At the PBEsol level, NbLiO3 (C2/m) shows a smallest separation between any niobium atom and another atom of 1.943 Å.

At the PBEsol level, SbNbO4 (P21/c) shows a smallest separation between any niobium atom and another atom of 1.826 Å.

According to PBE+D3(BJ), R-Nb2O5 (C2/m) has a smallest separation between any niobium atom and another atom of 1.785 Å.